Computed values

compound & case & method & remark & average ICOHP(Br–Ir) (added Br at fcc site, bound to 3 Ir) [eV] & avg. Br-Ir ICOBI bond order (fcc hollow, added Br bonded to 3 Ir) \\
\hline
bare Ir(111) following bromine adsorption, 5.2 × 10¹⁴ cm⁻² Br added & 0.76 nm^2 surface supercell & r2SCAN+rVV10 & from a provisional projection & -1.57 & 0.25 \\